Calculations on an O atom (bonded to 4 In at 2.08 to 2.31 Å) in a-InGaO (In:Ga = 3:1) (pristine structure from quench run 5) with HSE06 on r2SCAN geometries (remark: such values missed their lab check; a learned potential made the glass) yield a quadrupole coupling C_Q of ¹⁷O of -1.59 MHz.

Calculations on an O atom (bonded to 2 In and 1 Ga at 1.86 to 2.18 Å) in amorphous multicomponent oxide with In, Ga and Zn cations in a mole ratio of 2:3:1 (pristine structure from quench run 7) with DFT-r2SCAN (remark: such values missed their lab check; a learned potential made the glass) yield a quadrupole coupling C_Q of ¹⁷O of 5.06 MHz and a field-gradient asymmetry η of 0.10.

Calculations on an O atom (bonded to 1 In and 2 Ga; 2.90 Å from the defect) at interstitial H (charge +1; as a hydroxyl; nearest metals Ga at 2.3 Å, Ga at 2.4 Å, In at 2.5 Å, Ga at 3.0 Å and In at 3.0 Å) in a-InGaO (In:Ga = 1:2) with HSE06 on r2SCAN geometries (remark: such values missed their lab check; a learned potential made the glass; the sign means little, as η is near 1) yield a quadrupole coupling C_Q of ¹⁷O of 2.39 MHz.

Calculations on an O atom (bonded to 1 In, 1 Ga and 1 Zn; 3.03 Å from the defect) at interstitial H (charge +1; as a hydroxyl; nearest metals Ga at 2.4 Å, Zn at 2.4 Å, Ga at 2.9 Å, Zn at 3.0 Å and In at 3.3 Å) in amorphous multicomponent oxide with In, Ga and Zn cations in a mole ratio of 2:1:2 with DFT-r2SCAN (remark: such values missed their lab check; a learned potential made the glass) yield a quadrupole coupling C_Q of ¹⁷O of -3.56 MHz and a field-gradient asymmetry η of 0.87.

Calculations on an O atom (bonded to 3 Ga; 2.86 Å from the defect) at interstitial H (charge -1; as H on metal; nearest metals Ga at 1.5 Å, Zn at 2.2 Å, Ga at 2.7 Å, Ga at 3.0 Å and Ga at 3.3 Å) in a-GaZnO (Ga:Zn = 5:1) with DFT-r2SCAN (remark: such values missed their lab check; a learned potential made the glass; usually not the lowest form at this charge; includes a lasting rearrangement of the glass) yield a quadrupole coupling C_Q of ¹⁷O of 6.46 MHz and a field-gradient asymmetry η of 0.12.

Calculations on an O atom (bonded to 2 In and 1 Ga; 3.82 Å from the defect) at an O vacancy (charge +2; the missing O was bonded to 2 In and 1 Ga; nearest metals In at 2.0 Å, Ga at 2.1 Å, In at 2.7 Å, Zn at 3.1 Å and Ga at 3.1 Å) in amorphous In-Ga-Zn oxide (In:Ga:Zn = 4:1:1) with DFT-r2SCAN (remark: such values missed their lab check; a learned potential made the glass) yield a quadrupole coupling C_Q of ¹⁷O of 4.44 MHz and a field-gradient asymmetry η of 0.36.

Calculations on an O atom (bonded to 3 In and 1 Ga; 3.12 Å from the defect) at interstitial H (charge +1; as a hydroxyl; nearest metals In at 2.5 Å, In at 2.6 Å, Ga at 2.6 Å, In at 3.0 Å and In at 3.3 Å) in amorphous In-Ga oxide (In:Ga = 2:1) with HSE06 on r2SCAN geometries (remark: such values missed their lab check; a learned potential made the glass) yield a quadrupole coupling C_Q of ¹⁷O of -1.88 MHz.

Calculations on an O atom (bonded to 1 In and 3 Zn; 3.24 Å from the defect) at an O vacancy holding one H (charge +1; as H on metal; the missing O was bonded to 1 In and 3 Zn; nearest metals In at 2.0 Å, Zn at 2.1 Å, Zn at 2.3 Å, Zn at 3.1 Å and Zn at 3.2 Å) in a-InZnO (In:Zn = 1:5) with HSE06 on r2SCAN geometries (remark: such values missed their lab check; a learned potential made the glass) yield a quadrupole coupling C_Q of ¹⁷O of 2.93 MHz.

Calculations on an O atom (neighbours Zn at 2.03 Å (which has 4 O), Zn at 2.14 Å (4 O), In at 2.16 Å (5 O), In at 2.18 Å (6 O); 2.6 Å from the defect) at an O vacancy holding one H (charge -1; as H on metal; the missing O was bonded to 3 In and 1 Zn; nearest metals In at 2.1 Å, In at 2.1 Å, In at 2.4 Å, Zn at 2.4 Å and Zn at 3.0 Å) in amorphous form of InGaZnO4 with DFT-r2SCAN (remark: such values missed their lab check; a learned potential made the glass; it may ionize in a larger cell; metals trap two of the electrons, and in HSE06 such forms are almost never as stable as charge +1) yield a quadrupole coupling C_Q of ¹⁷O of -3.37 MHz and a field-gradient asymmetry η of 0.71.

Calculations on an O atom (bonded to 4 In at 2.08 to 2.33 Å) in amorphous form of In2O3 (pristine structure from quench run 5) with DFT-r2SCAN (remark: such values missed their lab check; a learned potential made the glass) yield a quadrupole coupling C_Q of ¹⁷O of 2.02 MHz and a field-gradient asymmetry η of 0.50.

With HSE06 on r2SCAN geometries, we obtain for an O atom (bonded to 2 In and 1 Zn; 3.92 Å from the defect) at an O vacancy (charge +2; the missing O was bonded to 3 In and 1 Zn; nearest metals In at 2.2 Å, Zn at 2.2 Å, In at 2.5 Å, In at 2.5 Å and Zn at 3.2 Å) in amorphous In-Zn oxide (In:Zn = 1:2) (remark: such values missed their lab check; a learned potential made the glass; includes a lasting rearrangement of the glass) a quadrupole coupling C_Q of ¹⁷O of 4.82 MHz.

With LAK on r2SCAN geometries, we obtain for an O atom (bonded to 2 In and 2 Ga; 2.65 Å from the defect) at interstitial H (charge +1; as a hydroxyl; nearest metals In at 2.5 Å, Ga at 2.5 Å, Ga at 2.7 Å, Ga at 3.1 Å and Ga at 3.1 Å) in a-InGaO (In:Ga = 1:1) (remark: such values missed their lab check; a learned potential made the glass; includes a lasting rearrangement of the glass; the sign means little, as η is near 1) a quadrupole coupling C_Q of ¹⁷O of -2.69 MHz.